Computed values

formula	space group	case	method	remark	electron affinity χ [eV]
dimagnesium carbide (Mg2C)	Fm-3m	(110) slab, terminated by a half layer of Mg2C over Mg2C, from the bulk band edges	HSE06 hybrid DFT	-	2.7
Cd4Te3Se	Pmm2	(001) slab, terminated by a half layer of Cd over TeSe, from the bulk band edges	HSE06 hybrid DFT	-	4.2
MgGe(PO4)2	C2/m	(001) slab, terminated by a half layer of Ge over O, from the bulk band edges	HSE06 hybrid DFT	-	1.6
YAsP4	P2_1/m	(010) slab, terminated by P over P and P, from the bulk band edges	HSE06 hybrid DFT	-	5.1
Rb2LiNbS4	P-1	(001) slab, terminated by Rb over S, from the bulk band edges	r2SCAN+rVV10	-	2.0
RbGdTe4	P4/nbm	(101) slab, terminated by Te over Te and RbGd, from the bulk band edges	r2SCAN+rVV10	-	3.4
RbSm(CO3)2	C2/c	(001) surface, ending in O over O and O, from the bulk band edges	r2SCAN meta-GGA	4f levels left out	1.8
AgMg2InSe4	I-42m	(001) surface, ending in half a plane of Mg over 2 Se, from the bulk band edges	r2SCAN+rVV10	-	5.3
CsSb(PO4)2	P-3	(10-11) surface, ending in half a plane of Cs over O, from the bulk band edges	r2SCAN meta-GGA	-	3.6
Mg2TeSe	I-42d	(110) slab, terminated by Mg over TeSe, from the bulk band edges	HSE06 hybrid DFT	-	3.2
yttrium ruthenate (Y2Ru2O7)	Fd-3m	(311) slab, terminated by O over 0.5 O (out of 2 O), Y2Ru (out of Y3Ru) and 2 O, from the bulk band edges	r2SCAN meta-GGA	-	4.9
BaSi4O9	P-6c2	(11-22) slab, terminated by O over 2 O, SiO, O, O and Si, from the bulk band edges	HSE06 hybrid DFT	-	2.3
Ba2CaPd3O6	Fmmm	(111) slab, terminated by O over CaPdO, from the bulk band edges	HSE06 hybrid DFT	-	2.3
Mg2Ni3O8	C2/m	(110) slab, terminated by O over O and Mg, from the bulk band edges	HSE06 hybrid DFT	-	5.5
K2TeOF4	Cmcm	(021) slab, terminated by K over KOF2, from the bulk band edges	HSE06 hybrid DFT	-	0.6
Cd3SeS2	Fdd2	(010) slab, terminated by Cd2SeS over Cd, from the bulk band edges	r2SCAN+rVV10	-	4.9